DFT results

Within RPBE//r²SCAN+rVV10, the reaction Zr* + 4 F* + 4 NH3(g) → Zr(NH2)4(g) + 4 HF(g) at the added Zr atom (originally bonded to 6 F) on β-ZrF4(100) bearing one additional ZrF4 unit (1.54 nm² cell) (remark: r2SCAN+rVV10 missed its lab check on which materials etch) is found to have an overall reaction energy per atom removed of 5.08 eV. The etch reaction LaCl3(s) + Htfac(g) → LaCl2(tfac)(g) + HCl(g) (tfac = trifluoroacetylacetonate) of LaCl3 in its bulk form (space group P63/m) was studied in rev-vdW-DF2//r²SCAN+rVV10 (remark: only r2SCAN+rVV10 has a lab check's verdict), where its overall reaction energy per atom removed equals 2.65 eV.